Computed values

With r2SCAN, we obtain for Sr2Cu6P5 [I4/mmm] a superconducting gap of 0.022 meV, a London penetration depth of 76 nm, a coherence length of 3800 nm, a Sommerfeld coefficient with phonon enhancement of 7.9 mJ/(K² mol of formula units), a states of both spins at Fermi level of 0.19 per eV per atom and a plasma energy of 3.1 eV. Calculations on Ir3Mg3Si8 [F-43m, no. 216] with r2SCAN yield a rms displacement along one axis at 298 K (Mg) of 0.100 Å, a rms displacement along one axis at 298 K (Ir) of 0.057 Å and a rms displacement along one axis at 298 K (Si) of 0.075 Å. With r2SCAN, we obtain for Mg4Bi2O9 [P-3c1, no. 165] a rms displacement at 298 K (Bi, c) of 0.056 Å, a rms displacement at 298 K (Bi, perpendicular to c) of 0.058 Å, a rms displacement at 298 K (Mg, c) of 0.076 Å, a rms displacement at 298 K (Mg, perpendicular to c) of 0.070 Å, a rms displacement at 298 K (O, c) of 0.077 Å and a rms displacement at 298 K (O, perpendicular to c) of 0.072 Å. In experiments on Rb2BeF4 (Pnma), the refractive index is 1.383. With r2SCAN, we obtain for rubidium tetrafluoroberyllate [Pnma, no. 62] an electronic permittivity of 2.00, an ionic permittivity of 4.18, a refractive index of 1.42, a birefringence of 0.004, a reflectance below the gap of 0.030 and an electronic polarisability of 6.81 Å³ per formula unit. With HSE06 with spin–orbit coupling, we obtain for mobile holes (h⁺) in BeAg2GeSe4 [I-4, no. 82] a Seebeck coefficient at 300 K (doping 1e+18 per cm³) of 452 μV/K, a Seebeck coefficient at 300 K (doping 1e+19 per cm³) of 265 μV/K, a Seebeck coefficient at 300 K (doping 1e+20 per cm³) of 134 μV/K and a Seebeck coefficient at 300 K (doping 1e+21 per cm³) of 80 μV/K. With r2SCAN with spin–orbit coupling, we obtain for holes in PbAl2S4 [Cccm] a Seebeck coefficient at 300 K (doping 1e+18 per cm³) of 629 μV/K, a Seebeck coefficient at 300 K (doping 1e+19 per cm³) of 432 μV/K, a Seebeck coefficient at 300 K (doping 1e+20 per cm³) of 240 μV/K and a Seebeck coefficient at 300 K (doping 1e+21 per cm³) of 84 μV/K. Calculations on CsH3P2O6 [P-1, no. 2] with HSE06 yield an electronic permittivity of 2.35, a refractive index of 1.53, a birefringence of 0.027, a reflectance below the gap of 0.044 and an electronic polarisability of 12.7 Å³ per formula unit. Calculations on PrPS [Pnma] (at 600 K) with r2SCAN yield a median speed (heat carriers along the worst direction) of 1.9 km/s and a median lifetime (heat carriers along the worst direction) of 9.8 ps. Calculations on AgYSe2 [P-42_1m, no. 113] with r2SCAN (remark: signs depend on the cell's orientation) yield an ions' part of the Pockels coefficient (r41) of -0.38 pm/V and an ions' part of the Pockels coefficient (r63) of -0.26 pm/V. With r2SCAN, we obtain for V2Ca2SrO8 [R-3, no. 148] an electron Frohlich coupling of 8.04, a hole Frohlich coupling of 8.03 and a mean longitudinal polar phonon of 46 meV. With r2SCAN+rVV10, we obtain for SnCa2SrSe4 [P2/m, no. 10] (at a temperature of 300 K) a median free path (heat carriers) of 12 nm, a median speed (heat carriers) of 2.1 km/s and a median lifetime (heat carriers) of 5.0 ps. With r2SCAN+rVV10, we obtain for MnBi6Te10 [R-3m, no. 166] a mean on site force constant (Bi) of 73 N/m, a mean on site force constant (Mn) of 44 N/m and a mean on site force constant (Te) of 68 N/m. With r2SCAN with spin–orbit coupling, we obtain for electrons in BaLaAuO3 [Cmcm] a Seebeck coefficient at 900 K (doping 1e+18 per cm³) of -685 μV/K, a Seebeck coefficient at 900 K (doping 1e+19 per cm³) of -486 μV/K, a Seebeck coefficient at 900 K (doping 1e+20 per cm³) of -288 μV/K and a Seebeck coefficient at 900 K (doping 1e+21 per cm³) of -95 μV/K. Calculations on GaIr4MgSc2 [P4/mmm, no. 123] with r2SCAN yield a resistivity at 300 K of 6 μΩ cm. With HSE06 with spin–orbit coupling, we obtain for InTeSe3 [P2_1/m, no. 11] a undoped Seebeck coefficient (third, 300 K) of 68 μV/K, a undoped Seebeck coefficient (third, 600 K) of 190 μV/K and a undoped Seebeck coefficient (third, 900 K) of 214 μV/K. With r2SCAN, we obtain for Er3O2F5 [Pnma, no. 62] (remark: without LO-TO splitting) a highest zone-center phonon of 615 cm-1.